## Cu in Fm-3m, Re on Cu's site at the extrinsic stacking fault on (111)
r2SCAN results
QTAIM charge of Re in the site adjacent to the fault plane: 0.02 e
d_min(Re–X) at the site nearest the fault plane, X = any neighboring atom: 2.553 Å
net atomic charge of Re from Bader analysis, far from the fault: 0.01 e
dNN(Re) far from the fault: 2.555 Å
defect relaxation volume away from the fault, in the bulk-like region: 4.3 Å³